First-principles data

We ran DFT (r2SCAN) on monoclinic Al<sub>4</sub>CoNi<sub>2</sub> (C2/m) and found that its E<sub>f</sub> is -0.50 eV per atom.
We ran SevenNet-0 (machine-learned potential) on FeRhCoGa (F-43m) and found that its mean atomic volume is 12.9 Å^3/atom.